Computed values

Sr2Ni(PO4)2 (0 1 0) (space group #14), outermost layer Sr, subsurface O, from the bulk band edges / r2SCAN+U / ionization potential 5.53 eV
iron(III) molybdate (1 0 0) (space group #60), outermost layer O, subsurface O and MoO, from the bulk band edges / HSE / ionization potential 9.39 eV
Ga7AlO12 (0 1 0) (space group #2), outermost layer O, subsurface Ga, O and Ga, from the bulk band edges / r²SCAN / ionization potential 7.85 eV
3R-copper scandium oxide (01-12), outermost layer O, subsurface CuSc, from the bulk band edges / r²SCAN / ionization potential 4.83 eV
Zn2InGaO5 (11-20) (space group #194), outermost layer Zn2InGaO5, subsurface Zn2InGaO5, from the bulk band edges / HSE / ionization potential 7.08 eV
C10H12Br4N2Pb (space group C2/m), (010) surface, ending in 2 H over 2 C, C2H2, 2 C and N2H2Br2, from the bulk band edges / r2SCAN+rVV10 / ionization potential 4.04 eV
C12H10Cl3N2Sb (1 -1 1) (space group #2), outermost layer H (out of CH2), subsurface HCl, H, H, half a layer of C4H2, C2Cl, CH (out of CH2) and C, from the bulk band edges / HSE / ionization potential 5.98 eV
Cs2NaAl3F12 (01-12) (space group #166), outermost layer 2 F, subsurface F, from the bulk band edges / r²SCAN / ionization potential 9.21 eV
Li3Sr2NbN4 (space group Pnnm), (011) surface, ending in Li over Li and N, from the bulk band edges / HSE / ionization potential 3.39 eV
Al2AsP (0 0 1) (space group #115), outermost layer half a layer of Al, subsurface As, from the bulk band edges / HSE / ionization potential 5.73 eV
trilithium niobate (0 1 1) (space group #13), outermost layer Li2O, subsurface O, from the bulk band edges / r²SCAN / ionization potential 6.61 eV
SrVO2(PO4) (space group P21/c), (001) surface, ending in O over Sr, from the bulk band edges / HSE / ionization potential 8.45 eV
LiPdGaF6 (10-10) (space group #163), outermost layer LiF2 (out of LiGaF4), subsurface GaF2 (out of LiGaF4) and Pd2F4, from the bulk band edges / HSE / ionization potential 9.21 eV
Na2LiGaAs2 (1 3 0) (space group #64), outermost layer Na, subsurface As, Na, LiGa, As, Na and As, from the bulk band edges / r²SCAN / ionization potential 3.18 eV
MgNb2O4 (0 1 0) (space group #57), outermost layer half a layer of Mg, subsurface 2 O, 2 Nb, 2 O, Mg and 2 O, from the bulk band edges / HSE / ionization potential 2.04 eV
YBiCu2O2S2 (space group P4mm), (100) surface, ending in YCuOS over BiCuOS, from the bulk band edges / HSE / ionization potential 5.16 eV